With DFT (LDA), we obtain for zinc metasilicate in Ibam, #72 ([010] axis strained by +1%, remaining dimensions unchanged) a hole mass (harmonic mean over directions) of 1.681 m_e.
Calculations on calcite-type scandium borate in R-3c, #167 with DFT-PBE yield a hole mass (harmonic mean over directions) of 1.711 m_e.
Calculations on ordered Sn0.5Si0.5O2 in P2, #3 (+1% axial strain in the [010] direction) with mBJ yield a hole mass (harmonic mean over directions) of 8.617 m_e.
With PBE+D3(BJ), we obtain for ordered W0.5Mo0.5S1.5Se0.5 in Cm, #8 (+3% biaxial strain in (100), no Poisson relaxation) a hole mass (harmonic mean over directions) of 0.663 m_e, an energy relative to the unstrained cell of 25.93 meV/atom and a mean in-plane stress, positive in tension of 7.489 GPa.
Calculations on ordered ZnTe0.75S0.25 in P-43m, #215 ((001) plane strained biaxially by -1.6%) with rSCAN yield a hole mass (harmonic mean over directions) of 0.252 m_e.
Calculations on GeHfO4 in P-6m2, #187 with LAK (remark: doubtful) yield a hole mass (harmonic mean over directions) of 2.788 m_e.
With GFN1-xTB (tight binding), we obtain for GeSi2N4 in Pm, #6 (+0.5% axial strain in the [100] direction) a hole mass (harmonic mean over directions) of 1.998 m_e, an energy relative to the unstrained cell of 0.174 meV/atom and a uniaxial stress, positive in tension of 0.957 GPa.
With DFT-PBEsol, we obtain for Y2NAs in P3m1, #156 a hole mass (harmonic mean over directions) of 1.304 m_e.
With DFT-PBE, we obtain for a sheet of ordered Cd0.5Hg0.5Br2 (remark: doubtful) a hole mass (harmonic mean over directions) of 0.990 m_e.
Calculations on ordered WSe1.5Te0.5 in P3m1, #156 with DFT (r2SCAN) yield a hole mass (harmonic mean over directions) of 0.988 m_e.
Calculations on ordered In0.75Ga0.25S in P3m1, #156 (with the lattice vectors of In3GaSe4) with PBE+D3(BJ) yield a hole mass (harmonic mean over directions) of 0.477 m_e.
With DFT (r2SCAN), we obtain for Rb2KNbO8 in I-42m, #121 (remark: doubtful) a hole mass (harmonic mean over directions) of 4.232 m_e.